First-principles data

Q: What does r2SCAN+rVV10 give for MoVN2 (P4/mmm, no. 123)?
A: The mean Fermi velocity is 4.407 10⁵ m/s.

Q: What does PBE+D3(BJ) give for ordered In0.5Ga0.5Se (R3m, no. 160) ((0001)-plane biaxial strain: -2.4%)?
A: The strain normal to the (0001) plane is 1.536 %.

Q: What does DFT-PBEsol give for C7Si (P3m1, no. 156)?
A: The computed band gap is 0.86 eV.

Task: estimate the rev-vdW-DF2 result for W4Se3Te5 (P3m1) (remark: doubtful).
Answer: lattice constant c 27.48 Å

Task: estimate the PBE+D3(BJ) result for TiPt2SeTe5 (P3m1).
Answer: density 8.775 g/cm³, mean distance to the nearest neighbour 2.679 Å, lattice constant a 3.948 Å, lattice constant c 16.19 Å and mean distance from the Ti site to its 6 nearest neighbours 2.724 Å

Task: estimate the PET-OMat-S (machine-learned potential) result for Al4Ga4P5As3 (Cm, no. 8).
Answer: shear modulus (Hill average) 44.30 GPa, Young's modulus (Hill average) 110.4 GPa, Poisson's ratio (Hill average) 0.246, Vickers hardness (empirical estimate) 6.690 GPa, longitudinal speed of sound in a polycrystal 6.010 km/s and transverse speed of sound in a polycrystal 3.490 km/s

Q: What does DFT (LDA) give for ordered Ge1.5Si1.5N4 (R3, no. 146) (+1% strain along the [0001] axis, no transverse cell relaxation)?
A: The computed smallest direct gap is 2.864 eV.

Q: What does DFT-r2SCAN give for B3P2As (I-4m2, no. 119) (uniaxial [100] strain of -0.5%)?
A: The lattice constant c is 13.87 Å, the density is 3.825 g/cm³, the mean distance to the nearest neighbour is 1.982 Å, the shortest distance from As to its first shell of neighbours is 2.040 Å, the longest distance from As to its first shell of neighbours is 2.044 Å and the mean transverse strain is 0.056 %.